Simulation summary

According to PBE0@PBE, a (001) thin film of zirconium germanate (thickness ≈ 10 Å) has an ionization energy of 9.19 eV. According to DFT (LDA), the SnSi2 (11-20) surface (P-3m1, trigonal) (H-capped slab of thickness 8.3 Å) has an ionization energy of 4.85 eV. According to DFT-PBEsol, the ordered In0.6Al0.4P0.8Sb0.2 (010) surface (Cm, monoclinic) (8.2 Å thick) has an ionization energy of 5.28 eV. According to DFT-PBEsol, the β-germanium nitride (0001) surface (P63/m, hexagonal) (4.6 Å thick) has an ionization energy of 6.14 eV. At the DFT-PBEsol level, the (11-20) surface of Al3P2As (P3m1) (3.9 Å film) shows an ionization energy of 5.91 eV. According to DFT-r2SCAN, the (11-20) surface of Ge3Sn (P3m1) (6.2 Å film, hydrogen-capped) has an ionization energy of 5.10 eV. According to HSE06@PBE, a freestanding sheet of ZrHf2S6 has an ionization energy of 6.87 eV. According to HSE06@PBE, a freestanding sheet of In6TeSSe4 (Cm, monoclinic) (layer number N = 1) has an ionization energy of 5.67 eV. According to DFT-PBE, the ZnMgPI (11-20) surface (P3m1, trigonal) (8.5 Å thick) has an ionization energy of 5.56 eV. According to LDA+U, a freestanding sheet of CrVO2Cl2 (Pmm2, orthorhombic) (layer count 3) (remark: doubtful) has an ionization energy of 6.33 eV. At the DFT-HSE06 level, a freestanding sheet of tetradymite-type Sb2SeTe2 (layer count 2) shows an ionization energy of 4.90 eV. Experimentally, HgTe (F-43m) has an ionisation energy of 5.5 eV (photoelectric threshold). According to HSE06@PBE, the cinnabar mercury telluride (10-10) surface (6.8 Å thick) has an ionization energy of 5.17 eV. At the r²SCAN+D3(BJ) level, a sheet of BiSbSeTe2 (P21/m) (2 layers) shows an ionization energy of 5.14 eV. At the DFT-PBE level, the (001) surface of SnGeO4 (I41/a) (5.4 Å film) shows an ionization energy of 7.65 eV. At the DFT-PBE level, a freestanding sheet of gallium selenide shows an ionization energy of 5.82 eV. At the DFT-r2SCAN level, the ordered Sr0.5Ca0.5Te (110) surface (P4/mmm, tetragonal) (19.4 Å thick) shows an ionization energy of 4.75 eV. At the DFT-PBEsol level, the ordered Ga0.8Al0.2As0.8Sb0.2 (010) surface (Cm, monoclinic) (6.1 Å thick) shows an ionization energy of 4.99 eV. As measured, InP (F-43m) has an ionisation energy of 5.7 eV (sum of gap and electron affinity). According to DFT-PBE, the WZ indium phosphide (10-10) surface (3.6 Å thick) has an ionization energy of 5.48 eV. As measured, TlI (Cmcm) has an ionisation energy of 5.6 eV (photoelectric emission). According to rev-vdW-DF2, a freestanding sheet of orthorhombic thallium(I) iodide (layer count 4) has an ionization energy of 5.23 eV. According to DFT-PBEsol, the (001) surface of beta-Li2SO4 (P21/c) (7.9 Å film) has an ionization energy of 7.01 eV. At the optB86b-vdW level, the ordered GaAs0.5Sb0.5 (11-20) surface (P3m1, trigonal) (8.4 Å thick) shows an ionization energy of 5.07 eV. At the HSE06@PBE level, the ordered AlP0.5Sb0.5 (11-20) surface (P3m1, trigonal) (4.1 Å thick) shows an ionization energy of 5.87 eV. At the rSCAN level, the ordered AlP0.4As0.6 (11-20) surface (R3m, rhombohedral) (4.0 Å thick) shows an ionization energy of 6.11 eV. At the LAK level, the (110) surface of LiH (Fm-3m) (9.9 Å film) shows an ionization energy of 4.59 eV.